At the r2SCAN with semicore states level, a Ga atom (bonded to 4 O at 1.81 to 1.99 Å) in InGaZnO₄ in a low-density amorphous state at 4.75 g/cm³ (defect-free, melt-quenched sample 2) (remark: such values missed their lab check; a learned potential made the glass) shows a ⁷¹Ga QCC (C_Q) of 29.1 MHz.